{"compound": "AlIn5P6", "space_group": "C2", "system": "point defect Sn_P (site 3 of 3), substitution level 1/18", "method": "DFT-PBEsol", "remark": "doubtful: it relaxed to a cell whose proportions differ from the given one's by over 8%", "substitution energy E_sub [eV]": 1.90}
{"compound": "Zn2TlRbSb2", "space_group": "P-3m1", "method": "MACE-MPA-0 (machine-learned potential)", "remark": "without LO-TO splitting", "ω_max(Γ) [cm⁻¹]": 188}